Computed values

atomic H adsorbed on Ir(111) precovered with 23.6 B per nm², 1.61 nm² cell
functional: rev-vdW-DF2
remark: the search may have missed a lower arrangement of the layer
d$_{min}$(H–B), adsorbate H to surface B: 1.33 Å